Crystal  Symmetry  Theory  Volumetric mass density [g cm⁻³]  ΔE vs. competing phases [meV atom⁻¹]  E_coh per atom [eV per atom]
MgAl2TeSe3  #62  r²SCAN+rVV10  4.40  40  3.84
hafnium molybdenum nitride (Hf3MoN6)  #146  r2SCAN meta-GGA  9.70  109  6.68